r2SCAN molecular dynamics run on InGaZnO4, recoiling O atom, layered, Ga/Zn-ordered structure, axes b < a < c, bonded to 3 In and 1 Zn, 182-atom cell at 0 K, kicked about 3° off [-100], 30° from pointing at a bonded neighbour, on a line that passes 1.1 Å from the In atom 1.9 Å ahead, one trajectory after a recoil of 17.2 eV (remark: may be off, as a trajectory didn't conserve energy well) finished: minimum In–In distance reached in the cell = 2.96 angstrom, In–O distance of closest approach in the simulation cell = 1.49 angstrom, In–Zn distance of closest approach in the simulation cell = 2.87 angstrom, minimum O–O distance reached in the cell = 1.29 angstrom, O–Zn distance of closest approach in the simulation cell = 1.56 angstrom, minimum Zn–Zn distance reached in the cell = 2.64 angstrom